Simulation summary

- CaNiSb$_2$ (calcium nickel antimonide) (No. 122), (211) face: r2SCAN r2SCAN energy change on adsorption of H$_2$ without dissociation -0.09 eV
- Ba$_3$TiO$_5$ (barium titanium oxide) (No. 130), (101) face: r2SCAN r2SCAN energy change on adsorption of H$_2$ without dissociation -0.12 eV
- (110) Li$_3$Rh$_4$AgCd$_4$Sn$_4$ surface (No. 215): r2SCAN r2SCAN energy change on adsorption of H$_2$ without dissociation -0.33 eV
- (11$\bar{3}$) Y$_2$Mg$_3$ONSe$_3$Br surface (No. 11): r2SCAN r2SCAN energy change on adsorption of H$_2$ without dissociation -0.13 eV